Simulation summary

compound, system, functional, remark, transition level above valence band of amorphous La2O3 (+2/+1) [eV]
V_O near the a-La2O3/a-SiO2 interface, "mixed La/Si coordination (2 La, 1 Si), 0.3 Å inside a-SiO2 from interface 1", TASK, one site in one model; a metastable level in HSE06; not converged with the cell's size; the same calculation in HSE06 missed its lab check, 2.41